Calculated properties

| Crystal | Symmetry | Case | Theory | Remark | Surface formation energy [J/m2] |
|---|---|---|---|---|---|
| (101) tetragonal ZrRb$_2$Cl$_4$Br$_2$ surface | I4/m, tetragonal | 11.9 Å film | PBEsol | - | 0.1 |
| (110) monoclinic Ge$_2$SnTe$_4$ surface | C2/m, monoclinic | 15.5 Å film | r2SCAN | - | 0.2 |
| tetragonal AuCu$_2$Zn intermetallic | I$\bar{4}$m2, tetragonal | (100)-oriented surface, 7.5 Å film | optB88-vdW | doubtful: it includes the strain energy of another functional's geometry | 1.4 |
| (001) monoclinic palladium sulfide Pd$_5$S$_2$ surface | C2/c, monoclinic | 5.3 Å film | HSEsol | doubtful: it includes the strain energy of another functional's geometry | 0.8 |
| trigonal ZrNiAuAl intermetallic | P$\bar{3}$m1, trigonal | (10$\bar{1}$0)-oriented surface, 3.7 Å film | PET-MAD-S 1.6 (machine-learned potential) | - | 2.2 |
| Sr2MgZnBi4 | I-4m2 | (100) surface, 6.8 Å film | HSE06 | doubtful: it includes the strain energy of another functional's geometry | 0.6 |
| PdPbF6 | R-3m | (11-20) surface, 11.0 Å film | PET-MAD-S 1.6 (machine-learned potential) | - | 0.2 |
| cubic TaRuFeAl intermetallic | F$\bar{4}$3m, cubic | (110)-oriented surface, 4.2 Å film | r2SCAN | - | 2.6 |
| tetragonal TaNb$_8$ intermetallic | I4/mmm, tetragonal | (100)-oriented surface, 9.8 Å film | PBEsol | - | 2.6 |
| (10$\bar{1}$0) rhombohedral yttrium scandium nitride YScN$_2$ surface | R$\bar{3}$m, rhombohedral | 3.8 Å film | PBEsol | - | 2.0 |
| cubic HfPdZn$_2$ intermetallic | F$\bar{4}$3m, cubic | (110)-oriented surface, 8.9 Å film | r2SCAN | - | 1.6 |
| orthorhombic Sr$_2$Pd$_3$ intermetallic | Cmce, orthorhombic | (110)-oriented surface, 7.2 Å film | r2SCAN | - | 1.0 |
| (010) monoclinic hafnium copper germanide Hf$_2$CuGe$_2$ surface | C2/m, monoclinic | 3.8 Å film | SevenNet-0 (machine-learned potential) | - | 1.7 |
| NiCu2Al | I4/mmm | (100) surface, 5.3 Å film | r2SCAN | - | 2.0 |
| (110) cubic iridium rhodium zinc silicide IrRhZnSi surface | F$\bar{4}$3m, cubic | 8.4 Å film | HSE06 | doubtful: it includes the strain energy of another functional's geometry | 1.4 |
| Pt5Cu | C2/m | (100) surface, 11.6 Å film | PBEsol | - | 2.1 |